- zinc-blende CdS in F-43m, Pt substituting for Cd, 1 in 16: revPBE0 calculated maximum bandgap in the neighbourhood of the Fermi energy 1.061 eV, calculated highest occupied to lowest unoccupied eigenvalue gap 0.000 eV, net spin magnetisation per cell 2 Bohr magnetons, largest local spin magnetic moment μ_spin 1.014 Bohr magnetons; vs experiment: undoped CdS (sphalerite, F-43m): band gap 2.42 eV (298 K)
- tetragonal MnLiCsTe2 in I-4m2, neutral native Li interstitial, 45 atoms/cell: DD-r²SCANH (remark: not the ground state) calculated maximum bandgap in the neighbourhood of the Fermi energy 2.238 eV, calculated highest occupied to lowest unoccupied eigenvalue gap 0.520 eV, net spin magnetisation per cell 44 Bohr magnetons, largest local spin magnetic moment μ_spin 4.492 Bohr magnetons
- monoclinic Ga4In4P3As5 in Pm, neutral vacancy on the Ga sublattice (site 3 of 4), 32 atoms/cell: EV93 calculated maximum bandgap in the neighbourhood of the Fermi energy 0.797 eV, calculated highest occupied to lowest unoccupied eigenvalue gap 0.000 eV
- triclinic SnSi5 in P1, substitutional Ge on the Si site (site 8 of 10), 1-in-30 replacement: HISS calculated maximum bandgap in the neighbourhood of the Fermi energy 0.912 eV, calculated highest occupied to lowest unoccupied eigenvalue gap 0.912 eV